Computed values

crystal, space group, case, method, remark, result
hexagonal NaLa₂C₃O₉F, "P6̄m2, #187", "nitrogen-on-oxygen substitution (3-fold site), sublattice concentration 1/27", DD-RSH-CAM, -, calculated widest gap near the Fermi level 6.429 eV; calculated gap between filled and empty levels 6.429 eV; net spin moment of the cell 1 μB; largest spin moment on one atom 0.484 μB
orthorhombic ZrIrAs, "Imm2, #44", -, DFT-r2SCAN, -, density of states within about 0.2 eV of the Fermi level 0.341 states/eV per atom
cubic ZrV₃Ni₈Ga₄, "Pm3̄m, #221", -, DFT-r2SCAN, -, volume 12.4 Å³ per atom
monoclinic WTi₃O₈, "C2/m, #12", "neutral missing oxygen atom (site 1 of 3), supercell size: 36 atoms", DFT-r2SCAN, -, mean outward shift of the defect site's first shell of neighbours -0.115 Å; largest shift of a host atom 0.286 Å
orthorhombic BiSbOS₂, "Cmc2₁, #36", -, DFT-PBEsol, -, formation energy -0.64 eV per atom
trigonal BaCuTeO₆(112̄0) surface, "P312, #149", 7.7 Å slab, PBEsol+DMFT, -, largest lasting moment of a d shell in the paramagnet 0.023 μB; largest instantaneous moment of a d shell 0.827 μB; mass enhancement of the quasiparticles 1.006
Ba3Fe2SnO9, P4/mmm, "Zn substituting for Fe, 1 in 4", DFT-HSE06, doubtful: the cell isn't fully relaxed, density of states within about 0.4 eV of the Fermi level 0.063 states/eV per atom; spin polarisation near the Fermi level 22.24 %; net spin moment of the cell 10.01 μB; largest spin moment on one atom 3.300 μB
trigonal Ti₂MnTe₆, "P3̄m1, #164", -, HSE12, -, largest spin moment on one atom 4.090 μB
In4N2PSb, Amm2, "Te substituting for Sb, 1 in 4", vdW-DF2, doubtful: it includes the strain energy of another functional's geometry, substitution energy -0.56 eV
trigonal CoNiCu₄(112̄0) surface, "P3m1, #156", 7.5 Å slab, DFT-PBEsol, -, work function 4.53 eV
tetragonal Ti₂Co₂Cu₂GaAl, "P4̄m2, #115", -, r2SCAN+SOC, -, density of states within about 0.4 eV of the Fermi level 0.736 states/eV per atom
orthorhombic ZrTiTa₂Si₈, "Pmm2, #25", "hafnium-on-tantalum substitution (site 2 of 2), sublattice concentration 1/8", r2SCAN+SOC, doubtful: it includes the strain energy of another functional's geometry, substitution energy -0.87 eV
monoclinic Co₂Cu₅(100) surface, "C2/m, #12", 8.2 Å slab, HSE12s, -, work function 4.25 eV
Bi3SbO7, P-1, "Cd substituting for Bi (6-fold site), 1 in 12", DFT-HSE06, -, lattice constant a 6.631 Å; lattice constant b 6.983 Å; lattice constant c 7.569 Å; mean distance from the doped site to its 6 nearest neighbours 2.408 Å; change in volume per atom -1.794 %
orthorhombic BaCdO₂(001) surface, "Pnma, #62", 17.9 Å slab, r2SCAN-L, -, ionization energy 5.20 eV
La8Pt2Se2Te3S, C2/m, -, DFT-r2SCAN, -, formation energy -1.81 eV per atom
monoclinic Sr₂HfBiO₆(010) surface, "P2₁/c, #14", 6.0 Å slab, DFT-HSE06, "doubtful: a missing or small moment may come from starting with too little spin, or none", density of states within about 0.2 eV of the Fermi level 0.340 states/eV per atom
tetragonal Sr₈AuP₅, "I4̄, #82", "selenium-on-phosphorus substitution (site 2 of 2), sublattice concentration 1/10", DFT-r2SCAN, -, substitution energy -1.32 eV
tetragonal CrWB₂, "I4₁md, #109", -, LAK, -, density of states within about 0.4 eV of the Fermi level 0.436 states/eV per atom
tetragonal TaV₂Co₅(100) surface, "I4/mmm, #139", 9.0 Å slab, DFT-PBEsol, -, density of states within about 0.2 eV of the Fermi level 1.314 states/eV per atom
AcCuTeO6, P312, "(11-20) surface, 10.4 Å film", DFT-PBEsol, -, largest spin moment on one atom 0.890 μB
tetragonal SrCaTi₂O₆, "I4̄2m, #121", "neutral missing titanium atom, supercell size: 40 atoms", DFT-r2SCAN, -, mean outward shift of the defect site's first shell of neighbours 0.087 Å; largest shift of a host atom 0.220 Å
tetragonal Mg₆LaCu₂, "P4/mmm, #123", "neutral magnesium-on-lanthanum antisite defect, 72-site supercell, all Δμ = 0 relative to the elemental phases", PET-OMat-S (machine-learned potential), -, formation energy 1.40 eV
tetragonal BaFeP(100) surface, "P4/nmm, #129", 5.7 Å slab, DFT-HSE06, -, magnetic moment 0.97 μB per atom